Simulation summary

The reaction Mo(MeCp)(CO)2(NO) → Mo(MeCp)(CO)(NO)* + CO (Mo(MeCp)(CO)2(NO) = dicarbonyl(methylcyclopentadienyl)(nitrosyl)molybdenum) on amorphous SiO2 with 4.1 OH per nm² (1.45 nm² cell, gas at 10 Pa) was studied in transition-state theory on ωB97M-V//r2SCAN+rVV10 (remark: r2SCAN+rVV10 missed its lab check on sticking probabilities; a lower path may exist; one patch of a glass that a learned potential made; the slab has a lower form; with estimated vibrations), where its log10 of the first-order rate constant for reaction of the adsorbed species, in s⁻¹, at 250 °C equals -4.0.

Within transition-state theory on rev-vdW-DF2//r2SCAN+rVV10, the reaction Mo(cht)(CO)2* + H2 → MoH(CO)2(cht·H)* on Si₃N₄ (amorphous, 4.3 NH₂/nm² and 4.3 NH/nm²) with the adsorbate from Mo(cht)(CO)₃ → Mo(cht)(CO)₂* + CO (in-plane cell area 1.16 nm², pressure of the gas 10 Pa) (remark: not checked against measurements; a lower path may exist; its edge-sharing tetrahedra may be unusually reactive; one patch of a glass that a learned potential made; the slab has a lower form) is found to have a log10 of the first-order rate constant for reaction of the adsorbed species, in s⁻¹, at 250 °C of -0.5.

Within transition-state theory on rev-vdW-DF2//r2SCAN+rVV10, the reaction [C4H7O]* + MoO2Cl2 → Cl* + [C4H7O]MoO2Cl* at a full inhibitor layer of butanal (bound by butanal → C4H7O* + ½ H2; 4.0 per nm²) on clean W(110) surface (in-plane cell area 1.48 nm², pressure of the gas 10 Pa) (remark: not checked against measurements; a higher saddle may lie on the way; with estimated vibrations) is found to have a log10 of the first-order rate constant for reaction of the adsorbed species, in s⁻¹, at 400 °C of 5.3.

The reaction tBuCOOH → O2CtBu* + H* (by O-H scission; tBuCOOH = pivalic acid) on amorphous HfO₂ surface with an OH density of 6.7 nm⁻² (in-plane cell area 1.19 nm², pressure of the gas 10 Pa) was studied in transition-state theory on HSE06-D3(BJ)//r2SCAN+rVV10 (remark: r2SCAN+rVV10 missed its lab check on sticking probabilities; a lower path may exist; an unconfirmed saddle; one patch of a glass that a learned potential made; other bonds change too; with estimated vibrations), where its log10 of the first-order rate constant for reaction of the adsorbed species, in s⁻¹, at 250 °C equals 11.3.

The reaction C3H9Si* + H2O → C3H10OSi + H* at a full inhibitor layer of (dimethylamino)trimethylsilane (bound by SiMe3(NMe2) + H* → SiC3H9* + C2H7N; 2.7 per nm²) on amorphous Al₂O₃ surface with an OH density of 7.2 nm⁻² (in-plane cell area 1.11 nm², pressure of the gas 10 Pa) was studied in transition-state theory on ωB97M-V//r2SCAN+rVV10 (remark: r2SCAN+rVV10 missed its lab check on layers' densities and losses; a higher saddle may lie on the way; a lower path may exist; one patch of a glass that a learned potential made; the slab has a lower form; with estimated vibrations), where its log10 of the first-order rate constant for reaction of the adsorbed species, in s⁻¹, at 250 °C equals -5.2.